DFT results

pristine tungsten (110) substrate, surface W atom (bonded to 2 H and 10 W, and to 2 C of the adsorbate; 0.2 Å above the adsorbate-free surface's top heavy atom) beside intact adsorbed (2,4-dimethylpentadienyl)(ethylcyclopentadienyl)ruthenium, coverage 0.88 × 10¹⁴ cm⁻² | r²SCAN ΔSCF on r²SCAN+rVV10 geometries (remark: its lab check passed, but had no case like this; partly dissociated, with a bond stretched by over 18%) | EB(W 4f7/2) (EF = 0, calibrated to one experimental line) 31.63 eV | EB(W 4f7/2) − EB(substrate W 4f7/2) 0.24 eV | initial-state component of the W 4f7/2 binding energy shift with respect to the substrate line 0.42 eV | core-hole screening contribution to the W 4f7/2 BE shift relative to the substrate signal -0.18 eV